Computed values

amorphous Na2Si2O5, reaction Na-O + HF → Na-F + H-O of one molecule with one Na-O bond, at one 2.2 Å bond picked for a low transition state and for a low product, with the attacked Na bonded to 3 O, and the leaving O to 1 Si and 2 Na at angles of 87° and 145° to the bond, before the molecule comes by r2SCAN+rVV10 (remark: a learned potential made the glass) -> partial charge of the attacked sodium from Bader analysis 0.89 e, net atomic charge of the leaving O from Bader analysis -1.62 e